DFT results

CaPtGeSi₂(100) surface (space group I4mm) (8.5 Å slab) was studied in HSE06, where its computed band gap equals 0.00 eV. Within r²SCAN+D3(BJ), a sheet of Na2UI6 (space group R-3) (2 layers) is found to have a net magnetization of 0.22 μB/atom.